* m-hafnia, interstitial W (W$_{\mathrm{i}}$): r2SCAN with HSE06 band edges (remark: a lower state may be missing; spin-orbit coupling matters here, and is left out; less sure for a partly filled d or f shell; the host's gap may be too narrow) charge-state transition level (+/2+) referenced to the VBM 3.74 eV, charge-state transition level (+/2+) under the CBM 1.95 eV, charge-state transition level (0/+) referenced to the VBM 4.32 eV, charge-state transition level (0/+) under the CBM 1.37 eV
* coplanar O_Te–V_Te defect pair in 2D 2H-MoTe$_{2}$ (free-standing monolayer): rev-vdW-DF2 (remark: such values missed their lab check) charge-state transition level (−/0) referenced to the VBM 0.99 eV, charge-state transition level (−/0) under the CBM 0.12 eV, vacuum-aligned ε(0/-1) -4.09 eV, charge-state transition level (2−/−) referenced to the VBM 1.81 eV, charge-state transition level (2−/−) under the CBM -0.70 eV, vacuum-aligned ε(-1/-2) -3.27 eV
* zinc-blende gallium(III) arsenide, Nb atom occupying a Ga lattice site (Nb$_{\mathrm{Ga}}$): DD-RSH-CAM (remark: spin-orbit coupling matters here, and is left out; less sure for a partly filled d or f shell) charge-state transition level (0/+) referenced to the VBM 0.27 eV, charge-state transition level (0/+) under the CBM 1.30 eV
* beta-gallium(III) oxide, Ge atom occupying a Ga lattice site (Ge$_{\mathrm{Ga}}$), Wyckoff position 4i, 4-fold coordinated by O, average bond length 1.85 Å: HSE06 + a hydrogenic model with r2SCAN's band mass (remark: the host's gap may be too narrow; this method missed its lab check) charge-state transition level (0/+) referenced to the VBM 4.19 eV, charge-state transition level (0/+) under the CBM 0.03 eV; vs expt.: Ga2O3 (β, C2/m): defect level below the conduction band = 30 meV (for Ge, shallow donor, temperature-dependent Hall effect), defect level below the conduction band = 0.03 eV (for Ge, donor, Ga site, temperature-dependent Hall effect)
* diamond cubic silicon in Fd$\bar{3}$m, substitutional Fe dopant (Fe$_{\mathrm{Si}}$), ground-state configuration in each charge state: DFT (r2SCAN) (remark: the spin is unsure) charge-state transition level (0/+) referenced to the VBM 0.04 eV, linear pressure coefficient of ε(+1/0) − E$_{VBM}$ 2 meV/GPa, ∂(E$_{CBM}$ − ε(+1/0))/∂P -19 meV/GPa; vs expt.: Si (Fd-3m): defect level above the valence band = 0.39 eV (for Fe, donor)
* β-silicon nitride, Ir atom occupying a Si lattice site (Ir$_{\mathrm{Si}}$), total magnetic moment 1 μB for q = -4 and 0 μB for q = -5: hybrid DFT (HSE06) (remark: an unsure charge correction) charge-state transition level (5−/4−) referenced to the VBM 5.48 eV, charge-state transition level (5−/4−) under the CBM 0.29 eV
* alpha-quartz SiO2 in P3221, B on Si's site next to interstitial Cu, in its lowest form at each charge: hybrid DFT (HSE06) (remark: not checked against measurements) charge-state transition level (0/+) referenced to the VBM 2.73 eV, linear pressure coefficient of ε(+1/0) − E$_{VBM}$ 36 meV/GPa, ∂(E$_{CBM}$ − ε(+1/0))/∂P 69 meV/GPa
* HfZrO4 in Pc, interstitial H next to interstitial O, an ordered alloy, in its lowest form at each charge: hybrid DFT (HSE06) (remark: not checked against measurements) charge-state transition level (3−/−) referenced to the VBM 4.22 eV, linear pressure coefficient of ε(-1/-3) − E$_{VBM}$ 5 meV/GPa, ∂(E$_{CBM}$ − ε(-1/-3))/∂P 6 meV/GPa
* Cl replacing one S atom in isolated 1L puckered SnS: hybrid DFT (HSE06) (remark: the defect holds the carrier little better than the perfect sheet does; an unsure charge correction; such values missed their lab check) charge-state transition level (2−/−) referenced to the VBM 2.65 eV, charge-state transition level (2−/−) under the CBM -0.42 eV, vacuum-aligned ε(-1/-2) -2.56 eV
* zinc-blende silicon carbide, interstitial Zn (Zn$_{\mathrm{i}}$): DD-RSH-CAM + a hydrogenic model with r2SCAN's band mass (remark: a lower state may be missing; this method missed its lab check) charge-state transition level (+/2+) referenced to the VBM 2.27 eV, charge-state transition level (+/2+) under the CBM 0.17 eV, charge-state transition level (0/+) referenced to the VBM 2.40 eV, charge-state transition level (0/+) under the CBM 0.04 eV
* Sb adsorbed on free-standing monolayer 1T-PtSe$_{2}$: r2SCAN+rVV10+SOC (remark: such values missed their lab check) charge-state transition level (0/+) referenced to the VBM 0.06 eV, charge-state transition level (0/+) under the CBM 1.34 eV, vacuum-aligned ε(+1/0) -5.69 eV, charge-state transition level (−/0) referenced to the VBM 0.64 eV, charge-state transition level (−/0) under the CBM 0.76 eV, vacuum-aligned ε(0/-1) -5.11 eV
* 2H-aluminum nitride, C-Li pair (C$_{\mathrm{N}}$–Li$_{\mathrm{Al}}$), ground-state configuration in each charge state: DFT (r2SCAN) (remark: the pair may not be bound; not checked against measurements) charge-state transition level (3−/2−) referenced to the VBM 3.56 eV, linear pressure coefficient of ε(-2/-3) − E$_{VBM}$ 13 meV/GPa, ∂(E$_{CBM}$ − ε(-2/-3))/∂P 29 meV/GPa